Calculated properties

HSE06 predicts that a Mg substitutional neighboring a Be substitutional in diamond (carbon) (charge +1, spin 1/2, about Cs symmetry, nucleus: C with 4 C at 1.53 to 1.55 Å, 2.37 Å from the atom with the most spin, mean of 2 alike) has a smallest-magnitude principal value of the ¹³C hyperfine tensor of 16.8 MHz, a middle principal component of the carbon-13 HFC tensor (ordered by magnitude) of 17.2 MHz, a largest-magnitude principal value of the ¹³C hyperfine tensor of 31.2 MHz and a core-polarization contribution to the ¹³C isotropic hyperfine coupling constant of -4.71 MHz.
HSE06 gives a Be atom occupying a Si lattice site neighboring a B atom occupying a C lattice site in 4H-silicon carbide (P6_3mc, hexagonal) (4H polytype, charge -2, spin 1/2, on the hexagonal site of Si and the quasi-cubic site of C, about Cs symmetry, nucleus: C with 3 Si at 1.84 Å and 1 Be at 1.85 Å, 3.13 Å from the atom with the most spin) a smallest-magnitude principal value of the ¹³C hyperfine tensor of 9.07 MHz, a middle principal component of the carbon-13 HFC tensor (ordered by magnitude) of 9.73 MHz, a largest-magnitude principal value of the ¹³C hyperfine tensor of 18.0 MHz and a core-polarization contribution to the ¹³C isotropic hyperfine coupling constant of -2.37 MHz.